The reaction O-H* + Ru(EtCp)2 → O-Ru(EtCp)* + EtCpH (Ru(EtCp)2 = bis(ethylcyclopentadienyl)ruthenium) at a full inhibitor layer of CF3COOH (bound by CF3COOH + OH* → C2O2F3* + H2O; 3.4 per nm²) on amorphous SiO2 with 4.1 OH per nm² (1.45 nm² cell, gas at 10 Pa) was studied in transition-state theory on HSE06-D3(BJ)//r²SCAN+rVV10 (remark: not checked against measurements; a higher saddle may lie on the way; crowded by its periodic images; from a constrained structure, not a true saddle; one patch of a glass that a learned potential made; the slab has a lower form; with estimated vibrations), where its common logarithm of the forward reaction rate coefficient (per second, from the adsorbed state) at 250 °C equals -27.9.